{"compound": "TlGeI3", "space_group": "R-3", "system": "on the lattice of TlSnI3", "method": "DFT-r2SCAN", "remark": "without LO-TO splitting", "highest zone-center phonon frequency [cm⁻¹]": 170}
{"compound": "intermetallic Pd2CuSn4", "space_group": "R-3m, No. 166", "method": "MACE-MPA-0 (machine-learned potential)", "bulk modulus [GPa]": 71}
{"compound": "intermetallic RuIn3", "space_group": "P42/mnm, No. 136", "system": "+3.6% shear strain between [001] and [110]", "method": "v2-sregTM", "computed smallest direct gap [eV]": 0.618}
{"compound": "Ga3AlBSb5", "space_group": "R3m, No. 160", "method": "DFT-HSE06", "density of states within about 0.2 eV of the Fermi level [states/eV per atom]": 0.024}
{"compound": "cadmium chromium fluoride CdCrF6", "space_group": "R-3, No. 148", "method": "PET-OMat-S (machine-learned potential)", "remark": "without LO-TO splitting", "highest zone-center phonon frequency [cm⁻¹]": 617}
{"compound": "BaCaSiBi", "space_group": "Pmmm, No. 47", "method": "DFT-r2SCAN", "density of states within about 0.2 eV of the Fermi level [states/eV per atom]": 0.466, "mean Fermi velocity [10⁵ m/s]": 7.769}
{"compound": "scandium indium fluoride ScInF4", "space_group": "C2/c, No. 15", "method": "DFT-PBEsol", "hole mass (harmonic mean over directions) [m_e]": 0.928, "shear modulus (Hill average) [GPa]": 19.31, "Young's modulus (Hill average) [GPa]": 45.34, "Poisson's ratio (Hill average)": 0.174, "longitudinal speed of sound in a polycrystal [km/s]": 3.477}
{"compound": "calcium silver gallium silicide CaAgGa2Si", "space_group": "Imm2, No. 44", "method": "AM05", "remark": "doubtful: it includes the strain energy of another functional's geometry", "formation energy [eV per atom]": -0.37}
{"compound": "chalcopyrite cadmium tin diarsenide", "system": "+1% uniaxial strain along [110]", "method": "r2SCAN+D3(BJ)", "volume [Å³ per atom]": 28.0}
{"compound": "Fe3Ga", "space_group": "Immm", "system": "+2% uniaxial strain along [010]", "method": "TM", "computed band gap [eV]": 0.00}
{"compound": "TiGeO4", "space_group": "I-4m2, No. 119", "system": "+2.4% biaxial strain in the (001) plane", "method": "rigid-ion Morse (force field)", "energy relative to the unstrained cell [meV/atom]": 12.57, "mean in-plane stress, positive in tension [GPa]": 7.577}
{"compound": "intermetallic ZrVRu2", "space_group": "Fm-3m, No. 225", "method": "DFT-HSE06", "remark": "without LO-TO splitting", "highest zone-center phonon frequency [cm⁻¹]": 228}
{"compound": "Lu2TeSeH2", "space_group": "P-6m2, No. 187", "system": "1 + 1 superlattice", "method": "DFT-HSE06", "computed band gap [eV]": 2.20}
{"compound": "full-Heusler ZrRu2Sn", "system": "+1% biaxial strain in the (001) plane, other dimensions held", "method": "HISS", "energy relative to the unstrained cell [meV/atom]": 5.480, "mean in-plane stress, positive in tension [GPa]": 5.253}
{"compound": "barium indium nitride Ba3InN3", "space_group": "P63/m, No. 176", "system": "on the lattice of Ba3GaN3", "method": "DFT-HSE06", "computed band gap [eV]": 1.10}
{"compound": "tin lead silicide Sn2Pb3Si3", "space_group": "Amm2, No. 38", "method": "HISS", "density of states within about 0.4 eV of the Fermi level [states/eV per atom]": 0.072}